First-principles data

SnGeSi2O8 (Cmmm, orthorhombic), at 20 GPa by HSE06@PBE → theoretical energy gap 5.48 eV
ScHf2TaO8 (scandium hafnium tantalum oxide) (I-4, tetragonal) by MACE-MPA-0 (machine-learned potential) (remark: without LO-TO splitting) → top zone-centre optical mode 788 1/cm